DFT results

We ran r²SCAN on off-center substitutional F at the Co site in CoSi₂ [Fm-3m] and found that its point-defect relaxation volume from a 192-site supercell calculation is 7.4 Å^3, its shortest defect–Si distance is 1.84 Å, its Δr(F), displacement of the defect atom from the site centre is 1.00 Å and its net atomic charge of the F defect atom from Bader analysis is -1.00 e.
We ran RPBE on the fcc Ir(111) / 1 atomic plane of rock-salt TiN(001) / fcc Ir(111) junction (stacking sequence from the bottom, 16:11:16 surface-cell match, coherency strain at most 2.4%, relative azimuthal rotation of close-packed rows between neighbours 4° then 4°, untwinned leads of identical orientation) (remark: the same calculation in r2SCAN missed its lab check; an idealized interface) and found that its adhesion energy between the TiN and the upper Ir is 1.62 J m⁻².
When the gas-phase ion-pair formation e⁻ + CoFCl2 → CoFCl⁺ + Cl⁻ + e⁻ is calculated with PBE0-D3(BJ)//ωB97X-D3(BJ) (remark: not checked against measurements), the reaction threshold energy from thermochemistry at 0 K is 9.14 eV.
When the reaction H* + H* → H2(g) (recombinative desorption) at two neighbouring top atoms (In-H and Ga-H) on H-covered GaN(0001) (H on three top atoms in four, 1.05 nm² cell) is calculated with r²SCAN+rVV10 (remark: not checked against measurements), the reaction energy including product desorption is 1.60 eV, the reaction energy, final state = products on the surface before desorption is 1.39 eV and the energy of desorption of the gaseous product is 0.21 eV.
When the etch step CH2F2(g) → CH2F (on 1 O and 1 Sr) + F (on 2 Sr) (CH2F2 breaking its C-F bond) on pristine tetragonal SrTiO₃(001) with SrO termination (surface unit cell of 1.21 nm²) is calculated with r²SCAN+rVV10, the zero-point vibrational energy correction to the barrier from the adsorbed state is -0.07 eV, the ΔZPE‡ (separated reactants → TS) is -0.04 eV, the ZPE correction to the adsorption energy before reaction is 0.03 eV and the zero-point energy correction to the reaction energy, from separated reactants to product is 0.01 eV.
We ran ωB97M-V//ωB97X-D3(BJ) on the gas-phase dissociative electron attachment e⁻ + MeNHNH2 → CH3NNH2 + H⁻ (parent molecule: methylhydrazine) (remark: not checked against measurements) and found that its reaction threshold energy from thermochemistry at 0 K is 2.52 eV.
We ran DD-PBE0 on interstitial O in non-crystalline Ga-Zn oxide of metal ratio Ga:Zn = 1:2 (site hosting a peroxide (O₂²⁻) unit at defect charge 0, one O lying 1.92 and 2.08 Å from two Zn atoms, the other 1.88 Å from Ga and 2.03 Å from Zn) (remark: a learned potential made the glass; not checked against measurements, and a related check on crystals missed; one site in one model; includes a lasting rearrangement of the glass) and found that its E_CBM - E(0/−2) is 1.84 eV and its E(0/−2) - E_VBM is 1.94 eV.
When aqueous [Ga(H2PO4)2(H2O)4]⁺ (octahedral, singlet, ligand bound by 2 phosphoryl O, protonated at phosphoryl O ×4; ligand, in any protonation state: phosphate) is calculated with ωB97M-V/SMD//B3LYP-D4 with 12 explicit outer waters, the summed IAO partial charge of the outer waters is 0.55 e.
We ran r²SCAN ΔSCF on a defect pair of an interstitial H atom and S-site N in 2H-WS₂ [P6₃/mmc] (2H polytype, at the measured lattice, charge 0, atom: W with 1 N at 2.10 Å and 5 S at 2.40 to 2.41 Å, 2.1 Å from the defect) (remark: such values missed their lab check, which had only other elements) and found that its W 4f binding energy shift with respect to the pristine bulk is 0.06 eV, its W 4f BE shift due to initial-state effects, relative to the perfect lattice is 0.05 eV and its core-hole screening component of the tungsten 4f XPS chemical shift vs. the defect-free crystal is 0.01 eV.
We ran r²SCAN on an O atom (bonded to 3 In and 1 Zn; 3.14 Å from the defect) at interstitial H (charge +1; as a hydroxyl; nearest metals Zn at 2.4 Å, In at 2.6 Å, Zn at 2.6 Å, Ga at 2.7 Å and In at 2.8 Å) in amorphous In-Ga-Zn-O (In:Ga:Zn = 2:1:1) (remark: not checked against measurements; a learned potential made the glass; includes a lasting rearrangement of the glass; without the cell's charged background, about 0.2 eV higher per unit of positive charge; with the core hole its sign may differ) and found that its O 1s BE shift (initial state only) vs. mean O BE of the defect-free film is -0.15 eV and its ΔEB(O 1s, initial state) with respect to the same site in the defect-free cell is 0.01 eV.
When GaN (wurtzite), B content 16.7% of cation sites (film orientation (0001), biaxial strain +1%, one Ga₄₀B₈N₄₈ SQS, switching path: uniform, via layered hexagonal) is calculated with PBEsol, the Ps along c (ΔP/2) is 139.6 μC/cm².
When the gas-phase dissociative electron attachment e⁻ + SbHMe → SbH + CH3⁻ is calculated with CCSD(T)//ωB97X-D3(BJ) (remark: not checked against measurements), the reaction threshold energy from thermochemistry at 0 K is 2.09 eV.
We ran binary-encounter-Bethe (BEB) theory on Hartree-Fock orbitals with an ωB97M-V threshold on gaseous As(vinyl) (name: vinylarsenic) (remark: not checked against measurements) and found that its σ_ion (total, electron impact, 10 eV) is 0.324 Å², its σ_ion (total, electron impact, 12 eV) is 0.981 Å², its σ_ion (total, electron impact, 15 eV) is 2.28 Å², its σ_ion (total, electron impact, 20 eV) is 4.23 Å², its σ_ion (total, electron impact, 30 eV) is 6.85 Å² and its σ_ion (total, electron impact, 50 eV) is 8.66 Å².
When a defect pair of an interstitial F atom and the vacancy in diamond-cubic Ge (at the measured lattice, charge -2, spin 1/2, about C1 symmetry, nucleus: F with 1 Ge at 1.80 Å, part of the defect, 2.6 Å from the atom with the most spin) is calculated with PBEsol on HSE06 geometries (remark: probably depends on the cell's size; sensitive to the k-mesh), the spin-up minus spin-down electron count in the atom's Voronoi cell is 0.017 electrons.
When ZB InAs (RTA, 300 K) is calculated with PBEsol (partly with r²SCAN force constants) + Boltzmann transport (3- and 4-phonon and isotope scattering) (remark: the host's gap nearly or wholly closes in this functional), the cutoff phonon mean free path for 10% accumulation of κ_lat is 21 nm, the cutoff phonon mean free path for 50% accumulation of κ_lat is 340 nm and the cutoff phonon mean free path for 90% accumulation of κ_lat is 2600 nm.
When a pair of neutral Sc and Au atoms in vacuum (different orbitals for different spins, lowest state found) is calculated with scalar-relativistic MP2 (remark: unlike r2SCAN's), the number of excess majority-spin electrons at a distance of 1.8 Å is 0.00, the number of excess majority-spin electrons at a distance of 2 Å is 0.00 and the number of excess majority-spin electrons at a distance of 2.2 Å is 0.00.